* subsurface interstitial N under the Al-terminated Al3Ti(110) surface, the most weakly bound atom of an adsorbed layer of 10.0 N atoms/nm² (7 per cell), with the others left on the surface, most stable site up to 2.15 Å deep: rev-vdW-DF2 (remark: the layer reconstructs the surface, and other reconstructions may be lower; a whole plane shifted sideways, so it may depend on the slab's size; metastable, as a structure with a displaced host atom lies lower) vibrational frequency of N in the fixed host (lowest of three modes) 372 cm⁻¹, vibrational frequency of N in the fixed host (middle of three modes) 503 cm⁻¹, vibrational frequency of N in the fixed host (highest of three modes) 687 cm⁻¹
* interstitial N in the subsurface of Co/Si-terminated CoSi(100), 1.3 N atoms/nm², most stable site 2.15 to 4.3 Å deep: rev-vdW-DF2 vibrational frequency of N in the fixed host (lowest of three modes) 421 cm⁻¹, vibrational frequency of N in the fixed host (middle of three modes) 619 cm⁻¹, vibrational frequency of N in the fixed host (highest of three modes) 836 cm⁻¹
* subsurface interstitial N under the Si/Ti-terminated Ti5Si3(0001) surface, the most weakly bound atom of an adsorbed layer of 4.2 N atoms/nm² (2 per cell), with the others left on the surface, most stable site up to 2.15 Å deep: rev-vdW-DF2 vibrational frequency of N in the fixed host (lowest of three modes) 488 cm⁻¹, vibrational frequency of N in the fixed host (middle of three modes) 490 cm⁻¹, vibrational frequency of N in the fixed host (highest of three modes) 507 cm⁻¹